DFT results

trigonal BaCaAu$_{2}$Ge$_{2}$ (P$\bar{3}$m1) by DFT-r2SCAN -> N(E$_{F}$) with SOC 0.41 per eV per atom
rhombohedral Bi$_{3}$MnSe$_{6}$ (R3) by r2SCAN+rVV10 -> N(E$_{F}$) with SOC 0.32 per eV per atom
trigonal Pt$_{2}$Ga$_{2}$Al (P$\bar{3}$m1) by DFT-r2SCAN -> N(E$_{F}$) with SOC 0.18 per eV per atom
hexagonal ScPt$_{3}$Ga$_{2}$ (P6$_{3}$/mmc) by DFT-r2SCAN -> N(E$_{F}$) with SOC 0.28 per eV per atom
orthorhombic Pd$_{8}$Ga$_{2}$Sn (Immm) by DFT-r2SCAN -> N(E$_{F}$) with SOC 0.32 per eV per atom
monoclinic Ba$_{2}$Ni$_{2}$Sb$_{2}$N (C2/m) by DFT-r2SCAN -> N(E$_{F}$) with SOC 0.53 per eV per atom
tetragonal Am$_{2}$VO$_{4}$ (I4/mmm) by r2SCAN+U -> N(E$_{F}$) with SOC 1.31 per eV per atom
cubic La$_{5}$Ir$_{3}$Ga$_{2}$ (I2$_{1}$3) by DFT-r2SCAN -> N(E$_{F}$) with SOC 1.01 per eV per atom
trigonal CaLaPt$_{2}$Ga$_{2}$ (P$\bar{3}$m1) by DFT-r2SCAN -> N(E$_{F}$) with SOC 0.59 per eV per atom
monoclinic Y$_{4}$CoAt$_{5}$ (C2/m) by r2SCAN+rVV10 -> N(E$_{F}$) with SOC 0.24 per eV per atom
hexagonal Bi$_{2}$Cr$_{3}$O$_{8}$ (P6$_{3}$mc) by r2SCAN+U -> N(E$_{F}$) with SOC 0.21 per eV per atom
orthorhombic Sc$_{3}$Bi$_{2}$As (Fddd) by r2SCAN+rVV10 -> N(E$_{F}$) with SOC 0.17 per eV per atom
tetragonal HfCrGe (I4/mmm) by DFT-r2SCAN -> N(E$_{F}$) with SOC 0.39 per eV per atom
Y6Bi2AsTe3 (C2/m) by r2SCAN+rVV10 -> N(E$_{F}$) with SOC 0.35 per eV per atom
rhombohedral ScMg$_{8}$Pt$_{6}$ (R$\bar{3}$) by DFT-r2SCAN -> N(E$_{F}$) with SOC 0.37 per eV per atom, SOC-corrected cohesive energy 4.02 eV atom⁻¹
LaIr2P (P6222) by DFT-r2SCAN -> N(E$_{F}$) with SOC 0.29 per eV per atom, SOC-corrected cohesive energy 6.08 eV atom⁻¹
AcOsSiH (P4/nmm) by DFT-r2SCAN -> N(E$_{F}$) with SOC 0.35 per eV per atom
tetragonal U$_{2}$MnCo$_{3}$Si$_{4}$ (P$\bar{4}$m2) by DFT-r2SCAN -> N(E$_{F}$) with SOC 0.70 per eV per atom
Ba2Pd6AuB (R-3m) by DFT-r2SCAN -> N(E$_{F}$) with SOC 0.21 per eV per atom
monoclinic BaPd$_{2}$Sn$_{3}$ (C2/m) by DFT-r2SCAN -> N(E$_{F}$) with SOC 0.41 per eV per atom
monoclinic Nb$_{2}$V$_{2}$W$_{3}$ (C2/m) by DFT-r2SCAN -> N(E$_{F}$) with SOC 0.90 per eV per atom, SOC-corrected cohesive energy 6.40 eV atom⁻¹
triclinic Ag$_{8}$Au$_{2}$Zn$_{3}$ (P$\bar{1}$) by DFT-r2SCAN -> N(E$_{F}$) with SOC 0.28 per eV per atom
monoclinic Sr$_{2}$MgReO$_{6}$ (C2/m) by DFT-r2SCAN -> N(E$_{F}$) with SOC 0.30 per eV per atom
Fr2NaMgF6 (Fm-3m) by DFT-r2SCAN -> N(E$_{F}$) with SOC 1.11 per eV per atom
hexagonal Hf$_{2}$CoAs$_{2}$ (P6$_{3}$/mmc) by DFT-r2SCAN -> N(E$_{F}$) with SOC 0.27 per eV per atom
tetragonal VAg$_{3}$Au$_{12}$ (P4/mmm) by DFT-r2SCAN -> N(E$_{F}$) with SOC 0.38 per eV per atom
tetragonal Pd$_{9}$ZnBi$_{2}$ (P4/mmm) by DFT-r2SCAN -> N(E$_{F}$) with SOC 0.31 per eV per atom
VPd12Te3 (P4/mmm) by DFT-r2SCAN -> N(E$_{F}$) with SOC 0.93 per eV per atom
rhombohedral Sr$_{4}$Ce$_{3}$PaN$_{8}$ (R$\bar{3}$m) by DFT-r2SCAN -> N(E$_{F}$) with SOC 0.58 per eV per atom
orthorhombic Ta$_{6}$Mo$_{5}$Pt (Immm) by DFT-r2SCAN -> N(E$_{F}$) with SOC 0.46 per eV per atom
triclinic TlFe$_{2}$SnO$_{6}$ (P1) by r2SCAN+U -> N(E$_{F}$) with SOC 0.05 per eV per atom
monoclinic Sr$_{2}$Pt$_{2}$Sn (C2/c) by DFT-r2SCAN -> N(E$_{F}$) with SOC 0.50 per eV per atom